DFT (PBEsol) run on Cs2WO2F4(0 1 0) surface (C2/m), thickness t = 12.3 Å finished: IP = 5.69 eV
WC run on thallium fluoride TlF (Pmmn), (0 1 0) facet, thickness t = 13.3 Å finished: IP = 5.51 eV
HISS run on BaV2F6 (P-31m), (11-20) surface, 5.5 Å film (remark: not the ground state) finished: IP = 5.48 eV
DFT-LDA run on CaYO2Cl(0 1 0) surface (C2/m), thickness t = 3.9 Å finished: IP = 5.96 eV
r2SCAN meta-GGA run on InGaPSb (P3m1), (11-20) surface, 4.2 Å film finished: IP = 5.46 eV
DFT (PBEsol) run on CaZnAsH (R-3m), (11-20) surface, 6.1 Å film finished: IP = 4.13 eV
DFT (PBEsol) run on GdSeO3Cl(0 1 0) surface (Pnma), thickness t = 7.0 Å finished: IP = 7.21 eV
mBEEF run on alpha-TeO2 (P41212), (100) surface, 7.3 Å film finished: IP = 6.26 eV
HSE06 hybrid DFT run on calcium zirconium phosphide CaZrP2 (R3m), (11-20) facet, thickness t = 7.6 Å finished: IP = 4.09 eV
r2SCAN+D3(BJ)-ATM run on α-Rb2Te(0 1 0) surface (Pnma), thickness t = 8.2 Å finished: IP = 3.51 eV [measured: Rb2Te (phase not stated): ionisation energy = 3.7 eV (photoemission threshold)]
HSEsol run on AlAsSiS (P3m1), free-standing 2D crystal, 2-layer (remark: doubtful) finished: IP = 6.26 eV
HSE06 hybrid DFT run on cesium gold telluride CsAuTe (Pmma), (0 0 1) facet, thickness t = 21.8 Å finished: IP = 3.84 eV